First-principles data

1. CHC* → C2* + H* on the N-terminated ε-TaN(101̄1) surface: RPBE//rev-vdW-DF2 (remark: not checked against measurements) ΔEr (each adsorbed species calculated separately) -0.35 eV
2. gas-phase reaction SiHMe3 + NH3 → SiHMe2(NH2) + CH4: CCSD(T)//PBE0-D3(BJ) (remark: not checked against measurements; the barrier from the reactants' complex may be much higher) HTS − ΣH(separated reactants) at 298 K, one step 214.3 kJ mol⁻¹
3. Br-modified H-Si(111) (originally one H on each top Si, 5.2 Br/nm² in place of H), recoil ejection of SiBr from the surface, one run with SiBr recoiling as a unit at an initial 16.42 eV along the outward normal, bound to the surface by 3 Si–Si bonds, its Si starting 2.23 Å below the uppermost atom, 1.15 nm² supercell at 0 K: r²SCAN molecular dynamics surface-normal KE of SiBr at 9.63 fs 15.55 eV, surface-normal KE of SiBr at 19.78 fs 13.46 eV, surface-normal KE of SiBr at 30.3 fs 11.27 eV, surface-normal KE of SiBr at 41.35 fs 9.74 eV, surface-normal KE of SiBr at 54.94 fs 8.55 eV, surface-normal KE of SiBr at 67.28 fs 7.61 eV
4. the aqueous conversion of [AlF4(H2O)2]⁻ (octahedral, singlet) to [AlF4(H2O)]⁻ (trigonal bipyramidal, singlet), balanced by liquid water: PBE0-D3(BJ)/SMD//B3LYP-D4 with no outer waters (remark: not checked against measurements) standard ΔG at 25 °C -16.7 kJ mol⁻¹
5. Mo(110) (clean surface), C atom (in C6H14N; bonded to H, N and 2 C; one of 2 alike) of the adsorbed product of the step SiH3(NiPr2) → SiH3* + NiPr2*, θ = 0.89 nm⁻²: r²SCAN on r²SCAN+rVV10 geometries (remark: the product may have lower forms) initial-state Bader charge of C (no core hole) 0.42 e, QTAIM charge of C in the presence of the core hole, including the hole's charge -0.70 e, ΔN_Bader of the adsorbate (core-hole state minus ground state, overestimates charge transfer) 0.56
6. gaseous Hf(OMe)3, name: trimethoxohafnium: r²SCAN-D4//ωB97X-D3(BJ) (remark: not checked against measurements) IP_vert 6.34 eV, IE_ad 5.99 eV, electron affinity at the fixed neutral geometry 0.19 eV, adiabatic electron affinity 0.22 eV, vertical detachment energy of the anion 0.26 eV
7. hydrogen interstitial near the interface of nitrided SiO₂ on polar 4H-SiC surfaces, 1.0 Å into the 4H-SiC from interface 1, the Si face, (0001), of 4H-SiC against nitrided SiO2, bonded to 1 C + 1 Si at charge +1, bonded to 2 Si at charge -1: TASK (remark: one site in one model; a metastable level in HSE06; the same calculation in HSE06 missed its lab check) thermodynamic charge-state transition energy (+1/0) measured from the valence band top of 4H-SiC 2.03 eV
8. (0001) surface of β-Si₃N₄ bearing 6.0 Si-H bonds and 6.0 NH groups per square nanometer, reaction RuO4 → RuO4(H)* (in which the surface's Si-H bond parts, with what it took from the surface in brackets), 1.50 nm² supercell, gas pressure 10 Pa: transition-state theory on optB88-vdW//r²SCAN+rVV10 (remark: r2SCAN+rVV10 missed its lab check on sticking probabilities; an electron probably moves on adsorption; the path was followed in a higher electronic state; with estimated vibrations) log10(net TOF / s⁻¹) at 150 °C, without competing reactions 2.8, log10(net TOF / s⁻¹) at 250 °C, without competing reactions 2.5, log10(net TOF / s⁻¹) at 350 °C, without competing reactions 2.4, log10(net TOF / s⁻¹) at 450 °C, without competing reactions 2.3
9. hydroxylated monoclinic ZrO₂ (1̄11) surface with a bridging OH density of 4.5 nm⁻², reaction C4H12NOSi* + H* → C4H13NOSi at a full inhibitor layer of bis(dimethylamino)dimethylsilane (bound by SiMe2(NMe2)2 + H* → SiC4H12N* + C2H7N; 2.3 per nm²), surface cell area 1.33 nm²: r²SCAN+rVV10 (remark: this method missed its lab check on layers' densities and losses) activation energy 0.75 eV, ΔE_rxn to the adsorbed products 0.75 eV, ΔE_rxn (separated products) 2.51 eV, desorption energy of the gaseous by-product 1.76 eV
10. adsorbate-free monoclinic HfO₂(1̄11) surface, ordered monolayer of the carboxylic acid C13H23F3O2 (R-COOH → RCOO* + H*, R = 12,12,12-trifluorododecyl, H* on a surface anion), areal density 2.29 nm⁻², 1-molecule supercell: rev-vdW-DF2 total number of gauche linkages in the tails 0 per cell, average number of bonds to the surface 2 per molecule, mean bond length between adsorbate O and surface Hf 2.21 Å
11. zinc-blende GaAs [F-43m], interstitial Na, charge +1, no free-carrier scattering, 1e20 defects/cm³, 300 K, relaxation-time approximation: HSE06 (partly with r²SCAN force constants) + T-matrix and Boltzmann transport (remark: the same calculation in r2SCAN missed its lab check on dopants that give free carriers; the defect's scattering is probably a little low) frequency below which phonons contribute 50% of κL 1.5 THz, phonon MFP Λ at κ_cum/κL = 50% 300 nm
12. RuAl [Pm-3m], in compression along [111], other stresses relaxed: DFT-PBEsol (remark: past the first instability in r2SCAN) σ_true (compression positive) at compressive strain ε = 12% 72.0 GPa, σ_true (compression positive) at compressive strain ε = 14% 91.6 GPa, σ_true (compression positive) at compressive strain ε = 16% 113.8 GPa, σ_true (compression positive) at compressive strain ε = 18% 138.4 GPa, σ_true (compression positive) at compressive strain ε = 20% 166.4 GPa, σ_true (compression positive) at compressive strain ε = 22% 199.0 GPa